Mg₄SiGe₃N₈ in P1, triclinic
functional: PBEsol
remark: doubtful: it includes the strain energy of another functional's geometry
E_mix (ref. MgGeN₂ and MgSiN₂, both Pna21): 4.404 meV/atom